At the detailed balance with unit sticking on optB88-vdW//rev-vdW-DF2 level, CH3C(CH3)NCHCH2 adsorbed on Al-terminated Ni2Al3(10-11) (remark: the same calculation in rev-vdW-DF2 missed its lab check on binding energies) shows a log10 k$_{des}$ (s⁻¹) at 200 °C of -10.8, a log10 k$_{des}$ (s⁻¹) at 300 °C of -5.4 and a log10 k$_{des}$ (s⁻¹) at 400 °C of -1.6.